First-principles data

zinc monoxide (ZnO), As_Zn defect, net charge +3 e
functional: HSE06 hybrid DFT
nearest-neighbor As–O distance (4 O atoms): 1.72 angstrom
stretching force constant between arsenic and each of its 4 nearest oxygen atoms: 24.0 eV/Å²

β-gallium sesquioxide, As_Ga defect, octahedral Ga site, +2 charge state
functional: r2SCAN meta-GGA
nearest-neighbor As–O distance (2 O atoms): 1.83 angstrom
stretching force constant between arsenic and each of its 2 nearest oxygen atoms: 9.2 eV/Å²
As–O distance (3rd nearest O atom): 1.84 angstrom
As–O stretching force constant for the 3rd nearest O atom: 7.6 eV/Å²
separation between arsenic and its 4th closest neighboring oxygen atom: 1.88 angstrom
As–O stretching force constant for the 4th nearest O atom: 5.8 eV/Å²

alpha-aluminum(III) oxide, As_Al defect, q = -2, with off-site relaxation of the arsenic atom
functional: HSE06 hybrid DFT
As–O distance for the 3 nearest O atoms among the neighbors of As and of its initial site: 1.99 angstrom
As–O stretching force constant for the 3 nearest O atoms among the neighbors of As and of its initial site: 7.2 eV/Å²
interatomic distance between As and the 4th through 6th closest of the oxygen atoms adjacent to it or to its unrelaxed position: 2.78 angstrom
k_stretch(As–O) for the 4th–6th closest O to As among those adjacent to it or to its initial site: 1.7 eV/Å²